Simulation summary

With r2SCAN, we obtain for orthorhombic Zr5Si in Cmmm, No. 65 an ε1 at 633 nm of -2.3 and an imaginary permittivity ε″ at 633 nm of 25.

Calculations on monoclinic Y2Ga3Si2 in C2/m, No. 12 with r2SCAN yield an ε1 at 633 nm of -2.1 and an imaginary permittivity ε″ at 633 nm of 30.

Calculations on orthorhombic LaMg3Ga2 in Immm, No. 71 with r2SCAN yield an ε1 at 633 nm of 0.73 and an imaginary permittivity ε″ at 633 nm of 30.

Calculations on monoclinic HfAu6Zn in C2/m, No. 12 with r2SCAN yield an ε1 at 633 nm of -5.4 and an imaginary permittivity ε″ at 633 nm of 24.

Calculations on NaAg4Br6 in Amm2 with r2SCAN+rVV10 yield an ε1 at 633 nm of 2.6 and an imaginary permittivity ε″ at 633 nm of 0.19.

Calculations on tetragonal ScHfRhGa in P4mm, No. 99 with r2SCAN yield an ε1 at 633 nm of 0.64 and an imaginary permittivity ε″ at 633 nm of 19.

With r2SCAN, we obtain for NaAmS2 in R-3m an ε1 at 633 nm of 7.4 and an imaginary permittivity ε″ at 633 nm of 0.84.

Calculations on orthorhombic CaMg2Zn10 in Fmmm, No. 69 with r2SCAN yield an ε1 at 633 nm of -26 and an imaginary permittivity ε″ at 633 nm of 26.